willemite-II Si3N4 (space group I-43d, no. 220), neutral Si vacancy defect (Vac_{Si}), 28-atom cell, N-rich
functional: r2SCAN
remark: doubtful
formation energy E_f: 7.68 eV

A15 V3Si (space group Pm-3n, no. 223), substitutional Ni impurity at the vanadium site (Ni_{V}), 1 in 24
functional: OFR2
average DOS within approximately ±0.4 eV of the Fermi level: 1.056 states/eV per atom

CaMg5P4 (space group P-3m1, no. 164), neutral Mg vacancy defect (Vac_{Mg}) (site 1 of 3), 40-atom cell
functional: vdW-DF3-opt1
theoretical largest gap near E_F: 1.204 eV
theoretical occupied-unoccupied gap: 0.000 eV

CsIrS2 (space group P63/mmc)
functional: r2SCAN
unit cell dimension a: 3.761 Å
c-axis length: 14.60 Å
ρ: 7.228 g/cc
mean nearest-neighbor separation: 2.661 Å
shortest interatomic distance: 2.427 Å

(100) Ir3Co surface (space group Imm2, no. 44), 8.1 Å film
functional: HSE12s
remark: doubtful: it includes the strain energy of another functional's geometry
γ_surf: 2.99 J/m^2

(100) SrCaSb surface (space group I4/mmm, no. 139), 4.8 Å film
functional: r2SCAN
γ_surf: 0.55 J/m^2

In2S3 (space group R-3c, no. 167), substitutional As impurity at the S site (As_{S}), 1 in 18
functional: HSE06
theoretical largest gap near E_F: 0.600 eV
theoretical occupied-unoccupied gap: 0.600 eV
cell spin magnetic moment: 1 Bohr magnetons
maximum local spin moment: 0.330 Bohr magnetons
experimental value: undoped In2S3 (β, I41/amd): band gap = 2.0 eV

RhCu2In (space group I-4m2, no. 119), neutral Cu vacancy defect (Vac_{Cu}) (site 2 of 2), 32-atom cell, from the pure elements
functional: PBEsol
formation energy E_f: 0.88 eV